DFT results

crystal, case, method, remark, core-level Co 2p3/2 binding-energy shift (relative to the substrate's own line) [eV]
bare Co(0001), "surface Co atom (bonded to 9 Co, and to Si and Cl of the adsorbate; 0.2 Å above the adsorbate-free surface's top heavy atom; one of 3 alike) beside reacted Si2Cl6 (split into Cl3Si2 (on Co) and 3 × Cl (on Co)), coverage 1.19 per nm²", RPBE ΔSCF on r²SCAN+rVV10 geometries, "its lab check passed, but had no case like this; other products may be lower; about the mean of a spin-split line", -0.17
adsorbate-free (111) surface of CoSi2 with Si/Co/Si as its top three atomic layers, "surface Co atom (bonded to 7 Si, and to Ta of the adsorbate; 0.3 Å below the adsorbate-free surface's top heavy atom) beside intact adsorbed TaCl5, 0.91 nm⁻² coverage", PBEsol ΔSCF on r²SCAN+rVV10 geometries, "its lab check passed, but had no case like this; at best metastable, as a reacted form is lower", 0.17